Calculated properties

Calculations on an O atom (bonded to 2 In and 1 Ga; to 3 In and 1 Ga without the defect; 2.84 Å from the defect) at interstitial H (charge +1; as a hydroxyl; nearest metals In at 2.7 Å, In at 2.8 Å, In at 2.8 Å, In at 3.0 Å and In at 3.0 Å) in amorphous In-Ga oxide (In:Ga = 3:1) with LAK on r2SCAN geometries (remark: such values missed their lab check; a learned potential made the glass; includes a lasting rearrangement of the glass) yield a ¹⁷O quadrupole coupling constant (C_Q) of 4.56 MHz.
With r2SCAN meta-GGA, we obtain for an O atom (bonded to 1 In and 3 Zn at 1.85 to 2.24 Å) in amorphous oxide with a metal composition of In:Ga:Zn = 1:1:2 (defect-free quenched configuration #1) (remark: such values missed their lab check; a learned potential made the glass; the sign means little, as η is near 1) a ¹⁷O quadrupole coupling constant (C_Q) of -2.38 MHz and a quadrupole asymmetry parameter η of 0.94.
With HSE06 on r2SCAN geometries, we obtain for an O atom (bonded to 3 Ga; 2.17 Å from the defect) at an O vacancy holding one H (charge +1; as H on metal; the missing O was bonded to 4 Ga; nearest metals Ga at 1.8 Å, Ga at 2.1 Å, Ga at 2.2 Å, Ga at 2.3 Å and Ga at 3.4 Å) in non-crystalline Ga2O3 (remark: such values missed their lab check; a learned potential made the glass) a ¹⁷O quadrupole coupling constant (C_Q) of 5.23 MHz.
Calculations on an O atom (bonded to 2 In and 2 Ga; 2.55 Å from the defect) at an O vacancy holding one H (charge -1; as H on metal; the missing O was bonded to 1 In and 3 Ga; nearest metals Ga at 1.5 Å, Ga at 2.1 Å, Ga at 2.1 Å, In at 2.3 Å and In at 3.5 Å) in a-In-Ga-O (cation ratio In:Ga = 1:5) with HSE06 on r2SCAN geometries (remark: such values missed their lab check; a learned potential made the glass; metals trap two of the electrons, and in HSE06 such forms are almost never as stable as charge +1) yield a ¹⁷O quadrupole coupling constant (C_Q) of -2.61 MHz.